First-principles data

When Cd3Se2Te (P2/m) is calculated with DFT-PBEsol, the formation enthalpy is -0.4 eV atom⁻¹. We ran GFN1-xTB (tight binding) on Zr2S3 (C2/m) (-2.25% uniaxial strain along [100], other dimensions held) and found that its DOS within ~0.2 eV of EF is 2.514 states/eV per atom, its strain energy is 2.305 meV atom⁻¹ and its uniaxial stress (+ tensile, − compressive) is -2.088 GPa. When CrSiSe3 (R-3) is calculated with rev-vdW-DF2, the volume per atom is 22 Å^3/atom. We ran optB88-vdW on Ni2KSb2P2 (Immm) and found that its DOS within ~0.2 eV of EF is 0.429 states/eV per atom. When MoS2 (P-6m2) ((0001) plane strained biaxially by +3%) is calculated with PBEsol+DMFT, the theoretical band gap Eg is 0.6 eV. We ran rev-vdW-DF2 on ZnCo6Ge (P4/mmm) (in the ferromagnetic phase) and found that its DOS within ~0.2 eV of EF is 1.217 states/eV per atom, its spin polarization near EF is -62.21 % and its maximum atom-resolved spin moment is 1.615 μB. We ran DFT (LDA) on GeSi5 (P3m1) and found that its theoretical band gap Eg is 0.2 eV. When Al2CoSO8 (Cmmm) ((001) plane strained biaxially by -1.6%) is calculated with hybrid DFT (HSE06), the maximum atom-resolved spin moment is 0.871 μB and the average in-plane stress (tensile positive) is -8.103 GPa. We ran rev-vdW-DF2 on TaHfVS6 (R3) and found that its volume per atom is 20 Å^3/atom. When ZrAl2BaO6 (P2_1/c) (P = 10 GPa) is calculated with rigid-ion Morse (force field), the volume per atom is 12 Å^3/atom. When Co4FeZr (F-43m) is calculated with CHGNet 0.3.0 (machine-learned potential), the volume per atom is 13 Å^3/atom. We ran hybrid DFT (HSE06) on Ti2Ta (Fd-3m) and found that its DOS within ~0.2 eV of EF is 0.835 states/eV per atom, its spin polarization near EF is -63.89 % and its maximum atom-resolved spin moment is 0.877 μB. When ZnS (P3m1) is calculated with hybrid DFT (HSE06), the theoretical band gap Eg is 3.3 eV. Experiment gives ZnS (phase not stated) a band gap of 3.7 eV (bulk). We ran hybrid DFT (HSE06) on AlIn5P4As2 (P3m1) (under biaxial strain of +3% in the (11-20) plane, other dimensions fixed) and found that its mean NN distance is 2.570 Å, its shortest In–X distance (X in the first shell) is 2.593 Å and its d_max from In to its first coordination shell is 2.702 Å. When W4GeC (P2/c) is calculated with DFT (r2SCAN), the volume per atom is 16 Å^3/atom. When Cu3SrBa2As3 (R32) (-0.5% strain applied along the [11-20] axis) is calculated with PET-OMat-S (machine-learned potential), the volume per atom is 25 Å^3/atom. We ran DFT-PBEsol on TiAgBaNaS4 (I-4) and found that its electron band mass is 1.19 m_e. When ErYbLi2F8 (I-4) is calculated with r2SCAN0 (remark: 4f moments left out), the magnetic moment is 0.2 μ_B/atom. We ran hybrid DFT (HSE06) on TaAs (I4_1md) (-1% strain applied along the [100] axis) and found that its theoretical band gap Eg is 0.0 eV. We ran PBEsol+DMFT on Co4Ag3 (R-3m) and found that its maximum dynamically screened moment of a d shell in the paramagnetic state is 1.172 μB, its largest instantaneous d-shell magnetic moment is 1.741 μB and its quasiparticle mass renormalisation is 3.242. We ran PET-MAD-S 1.6 (machine-learned potential) on Ga5N2PAs2 (R3m) and found that its bulk modulus B is 96 GPa. We ran r2SCAN+D3(BJ) on Zr2HfS3Se3 (R3) and found that its volume per atom is 24 Å^3/atom. When Cu4MgCaSr2P4 (C2/m) is calculated with BEEF-vdW, the DOS within ~0.4 eV of EF is 0.122 states/eV per atom. We ran DFT (r2SCAN) on SnCu2Pd2 (C2/m) ((001) plane strained biaxially by +2%) and found that its reflectance at 589 nm is 56.30 %, its real refractive index (589 nm) is 1.654, its extinction coefficient κ (λ = 589 nm) is 2.845, its real refractive index (193 nm) is 1.526 and its extinction coefficient κ (λ = 193 nm) is 1.762.